Within r²SCAN-D4//ωB97X-D3(BJ), the gas-phase dissociative ionization e⁻ + TaCl3(OEt) → TaCl3 + OEt⁺ (rearranged) + 2 e⁻ (remark: not checked against measurements; a ground state's spin is unsure) is found to have a minimum energy thermochemically required for the reaction at 0 K of 10.88 eV. Within r²SCAN-D4//ωB97X-D3(BJ), the gas-phase dissociative ionization e⁻ + MgCp(NHMe) → MgCp + NHMe⁺ (rearranged) + 2 e⁻ (remark: not checked against measurements) is found to have a minimum energy thermochemically required for the reaction at 0 K of 9.07 eV. the gas-phase ion-pair formation e⁻ + Ir(NMe2)3 → Ir(NMe2)2⁺ + NMe2⁻ + e⁻ was studied in ωB97M-V//ωB97X-D3(BJ) (remark: not checked against measurements; a ground state's spin is unsure), where its minimum energy thermochemically required for the reaction at 0 K equals 9.56 eV. the gas-phase dissociative electron attachment e⁻ + GeMe3(NHtBu) → GeMe3 + NHtBu⁻ was studied in PBE0-D3(BJ)//ωB97X-D3(BJ) (remark: not checked against measurements), where its minimum energy thermochemically required for the reaction at 0 K equals 2.76 eV. Within r²SCAN-D4//ωB97X-D3(BJ), the gas-phase dissociative ionization e⁻ + SiH2(NHMe2) → SiH2⁺ + HNMe2 + 2 e⁻ (remark: not checked against measurements) is found to have a minimum energy thermochemically required for the reaction at 0 K of 10.41 eV. Within r²SCAN-D4//ωB97X-D3(BJ), the gas-phase dissociative electron attachment e⁻ + TMCTS → C4H15O4Si4⁻ (SMILES C[Si]1O[SiH](C)O[SiH](C)O[SiH](C)O1) + H (parent molecule: 2,4,6,8-tetramethylcyclotetrasiloxane) (remark: not checked against measurements) is found to have a minimum energy thermochemically required for the reaction at 0 K of 2.52 eV. dissociative electron attachment to gas-phase SiH2FI yielding H⁻ and SiHFI was studied in CCSD(T)//ωB97X-D3(BJ) (remark: not checked against measurements), where its minimum energy thermochemically required for the reaction at 0 K equals 3.18 eV. Within ωB97M-V//ωB97X-D3(BJ), the gas-phase dissociative electron attachment e⁻ + SnMeCl2 → SnCl2⁻ + CH3 (remark: not checked against measurements) is found to have a minimum energy thermochemically required for the reaction at 0 K of -0.62 eV.